Task: estimate the MACE-MPA-0 (machine-learned potential) result for Ti2Pt in I4/mmm.
Answer: elastic stiffness constant C44 108.1 GPa, Poisson's ratio (Voigt–Reuss–Hill average) 0.327, polycrystalline longitudinal sound velocity 5.266 km/s, isotropic aggregate VS 2.670 km/s and ΘD (elastic) 354.0 K

Task: estimate the GGA-PBEsol result for Al6P5Sb in P3m1.
Answer: elastic stiffness constant C44 31.82 GPa, Poisson's ratio (Voigt–Reuss–Hill average) 0.283, hardness (Vickers, empirical estimate) 6.064 GPa, polycrystalline longitudinal sound velocity 6.891 km/s, isotropic aggregate VS 3.793 km/s and ΘD (elastic) 451.0 K

Task: estimate the PET-OMat-S (machine-learned potential) result for YTiPt4Al2 in P-6m2.
Answer: elastic stiffness constant C44 27.25 GPa, Poisson's ratio (Voigt–Reuss–Hill average) 0.363, polycrystalline longitudinal sound velocity 4.196 km/s, isotropic aggregate VS 1.944 km/s and ΘD (elastic) 250.6 K

Task: estimate the PET-MAD-S 1.6 (machine-learned potential) result for Y3Sc3PtSi2 in P-62m.
Answer: elastic stiffness constant C44 52.79 GPa, Poisson's ratio (Voigt–Reuss–Hill average) 0.293, polycrystalline longitudinal sound velocity 4.911 km/s, isotropic aggregate VS 2.656 km/s and ΘD (elastic) 311.8 K

Q: What does MACE-MPA-0 (machine-learned potential) give for Ba3GaO5 in I4/mcm?
A: The elastic stiffness constant C44 is 17.30 GPa, the Poisson's ratio (Voigt–Reuss–Hill average) is 0.351, the polycrystalline longitudinal sound velocity is 3.949 km/s, the isotropic aggregate VS is 1.891 km/s and the ΘD (elastic) is 241.1 K.

Task: estimate the GGA-PBEsol result for CoNi3S4 in P-43m.
Answer: elastic stiffness constant C44 20.78 GPa, max. atomic spin moment ms 0.914 Bohr magnetons, Poisson's ratio (Voigt–Reuss–Hill average) 0.303, polycrystalline longitudinal sound velocity 4.522 km/s, isotropic aggregate VS 2.403 km/s and ΘD (elastic) 318.6 K

Q: What does PET-OMAD-S+D3(BJ) (machine-learned potential) give for GaBP2 in R3m?
A: The elastic stiffness constant C44 is 58.59 GPa, the Poisson's ratio (Voigt–Reuss–Hill average) is 0.256, the hardness (Vickers, empirical estimate) is 9.947 GPa, the polycrystalline longitudinal sound velocity is 7.177 km/s, the isotropic aggregate VS is 4.108 km/s and the ΘD (elastic) is 549.1 K.

Task: estimate the PET-OMAD-S (machine-learned potential) result for Hg5S4Te in I-4m2.
Answer: elastic stiffness constant C44 18.93 GPa, Poisson's ratio (Voigt–Reuss–Hill average) 0.385, polycrystalline longitudinal sound velocity 3.025 km/s, isotropic aggregate VS 1.307 km/s and ΘD (elastic) 146.5 K